Calculated properties

r2SCAN predicts that ZrRuNiIn (space group F-43m) has a density of states within about 0.2 eV of the Fermi energy of 0.727 states/eV per atom, an average band velocity magnitude at EF of 3.654 10⁵ m/s, a Drude plasma energy ħω_p averaged over directions of 4.376 eV and a product of resistivity and electron mean free path, averaged over directions of 10.19 10⁻¹⁶ Ω m². rMS-RPBEl gives GePdNi₂Si₂ (space group P4mm, tetragonal) (on the lattice of PtPdNi2Si2) a density of states within about 0.2 eV of the Fermi energy of 0.423 states/eV per atom. HSE06 predicts that MoWTi₂Si₄ (space group Pmm2, orthorhombic) has a density of states within about 0.2 eV of the Fermi energy of 0.380 states/eV per atom. HSE06 predicts that Hf₃TaNi₂ (space group Fmm2, orthorhombic) has a density of states within about 0.2 eV of the Fermi energy of 0.591 states/eV per atom.